With PBEsol+SOC, we obtain for Hf3UN4 (Pm-3m) a DOS within ~0.4 eV of E_F of 0.557 states/eV per atom and an UN–HfN mixing energy (Fm-3m endmembers as reference) of -10.25 meV per atom.
Calculations on a neutral Co-on-Hf antisite in HfCoNi4 (F-43m) (24-atom cell) with GGA-PBEsol yield a DOS within ~0.4 eV of E_F of 1.337 states/eV per atom, a DOS spin polarization near E_F of -49.73 %, a total magnetization of the cell of 13.16 μ_B and a largest local magnetic moment (spin contribution) of 1.846 μ_B.
With HSE, we obtain for Sc2Al4As5Se (C2) a DOS within ~0.4 eV of E_F of 0.129 states/eV per atom and a Sc6As5Se–Al6As5Se mixing energy (C2/m endmembers as reference) of 73.44 meV per atom.
With HSE, we obtain for D022 titanium trialuminide (I4/mmm) a DOS within ~0.4 eV of E_F of 0.348 states/eV per atom.
Calculations on Y4SbBi3 (P2/c) with r²SCAN (remark: doubtful) yield a DOS within ~0.4 eV of E_F of 0.115 states/eV per atom.
With GGA-PBEsol, we obtain for the neutral Zn vacancy (next to 2 Pd and 8 Zn) in ZrPdZn11 (P-1) (26 atoms/cell) a DOS within ~0.4 eV of E_F of 0.355 states/eV per atom.
With GGA-PBEsol, we obtain for a vanadium-for-Mo substitution (next to 2 Mo and 6 Ta) in Ta3Mo5 (P4/mmm) (site fraction 1/20) a DOS within ~0.4 eV of E_F of 0.607 states/eV per atom.
Calculations on Mn substituting for Co in RuCo2CuAl4 (C2/m) (1 in 8) with HSE yield a DOS within ~0.4 eV of E_F of 0.220 states/eV per atom.
Calculations on Zr2Se (P63/mmc) with MS-B86bl yield a DOS within ~0.4 eV of E_F of 0.576 states/eV per atom.
Calculations on the neutral Np vacancy in NpSbTe (P4/nmm) (24 atoms/cell) with GGA-PBEsol yield a DOS within ~0.4 eV of E_F of 2.081 states/eV per atom, a DOS spin polarization near E_F of 86.39 % and a largest local magnetic moment (spin contribution) of 3.509 μ_B.
Calculations on an Ir-for-Co substitution in Co2NiGa3 (P4/mmm) (site fraction 1/8) with GGA-PBEsol yield a DOS within ~0.4 eV of E_F of 0.529 states/eV per atom.
With optB86b-vdW, we obtain for CaC6 (R-3m) a DOS within ~0.4 eV of E_F of 0.202 states/eV per atom.
With r²SCAN, we obtain for a neutral O interstitial in Pt5Cu (P4/mmm) (24 atoms/cell) a DOS within ~0.4 eV of E_F of 1.233 states/eV per atom.
With r2SCAN+SOC, we obtain for a Pb-for-Zr substitution (site 3 of 4) in HfZr4CN4 (I4mm) (site fraction 1/20) a DOS within ~0.4 eV of E_F of 0.268 states/eV per atom.
With GGA-PBEsol, we obtain for the neutral In vacancy in MgIn2 (I4/mmm) (27 atoms/cell) a DOS within ~0.4 eV of E_F of 0.427 states/eV per atom.
With GGA-PBEsol, we obtain for a C-for-N substitution in dititanium nitride (P-3m1) (site fraction 1/9) a DOS within ~0.4 eV of E_F of 0.825 states/eV per atom.
Calculations on a Br-for-Se substitution (site 4 of 4) in TaW3Se8 (Imm2) (site fraction 1/16) with optB88-vdW yield a DOS within ~0.4 eV of E_F of 0.201 states/eV per atom.
With DFT-LDA, we obtain for beta-niobium subcarbide a DOS within ~0.4 eV of E_F of 0.504 states/eV per atom.
Calculations on IrBi2O6 (Pc) with HSE yield a DOS within ~0.4 eV of E_F of 0.301 states/eV per atom.
With SOGGA, we obtain for Mg6FePd5In2 (C2/m) (distant dopant pair) a DOS within ~0.4 eV of E_F of 0.529 states/eV per atom, a DOS spin polarization near E_F of -33.44 %, a total magnetization of the cell of 3.343 μ_B and a largest local magnetic moment (spin contribution) of 2.167 μ_B.
With MS1, we obtain for neutral Si on the Pd site in Ca2Pd2Si (Fdd2) (30 atoms/cell) a DOS within ~0.4 eV of E_F of 0.361 states/eV per atom.
Calculations on a neutral C interstitial in FeIrB (Fdd2) (24 atoms/cell) with r²SCAN yield a DOS within ~0.4 eV of E_F of 0.458 states/eV per atom, a DOS spin polarization near E_F of -42.31 %, a total magnetization of the cell of 21.14 μ_B and a largest local magnetic moment (spin contribution) of 2.931 μ_B.
Calculations on a P-for-S substitution (3-fold site) in MgTi4S8 (R-3m) (site fraction 1/32) with GFN1-xTB (tight binding) (remark: doubtful: it relaxed to a cell whose proportions differ from the given one's by over 8%) yield a DOS within ~0.4 eV of E_F of 1.897 states/eV per atom.
With HSE, we obtain for a Ti-for-Si substitution in trinickel silicide (Pm-3m) (site fraction 1/8) a DOS within ~0.4 eV of E_F of 0.399 states/eV per atom.
Calculations on Zr4AuIn3 (P4/mmm) with MS-PBEl yield a DOS within ~0.4 eV of E_F of 0.648 states/eV per atom.
With GGA-PBEsol, we obtain for a Mo-for-W substitution in WRh3 (P63/mmc) (site fraction 1/6) a DOS within ~0.4 eV of E_F of 0.716 states/eV per atom.
With HSE, we obtain for TiVW4N6 (Pm) a DOS within ~0.4 eV of E_F of 0.365 states/eV per atom.
Calculations on Ta2VN3 (P-6m2) with r²SCAN yield a DOS within ~0.4 eV of E_F of 0.094 states/eV per atom.
Calculations on a neutral P self-interstitial in ordered AlP0.8Sb0.2 (Cm) (30 atoms/cell) with GGA-PBEsol (remark: doubtful: it relaxed to a cell whose proportions differ from the given one's by over 8%) yield a DOS within ~0.4 eV of E_F of 0.141 states/eV per atom.
With DFT-LDA, we obtain for an Ag-for-Cu substitution in Nb4CuSi (P4/mcc) (site fraction 1/8) a DOS within ~0.4 eV of E_F of 0.893 states/eV per atom.
With r²SCAN, we obtain for Nb4BSi (P4/mcc) a DOS within ~0.4 eV of E_F of 0.463 states/eV per atom.
Calculations on a S-for-O substitution in double perovskite Ba2NiOsO6 (site fraction 1/24) with TM yield a DOS within ~0.4 eV of E_F of 0.373 states/eV per atom, a DOS spin polarization near E_F of 66.78 %, a total magnetization of the cell of 15.99 μ_B and a largest local magnetic moment (spin contribution) of 1.690 μ_B.